Simulation summary

| Compound | Space group | Case | Method | Remark | E_bind (> 0 attractive, < 0 repulsive) [eV] |
|---|---|---|---|---|---|
| cubic Cu | Fm-3m, #225 | Mn_Cu + C_i defect complex, 108-site supercell, pair separation 4.05 Å, 1 common host neighbor, C coordinated by 6 Cu | PBEsol on rescaled r2SCAN geometries | not checked against measurements | 0.009 |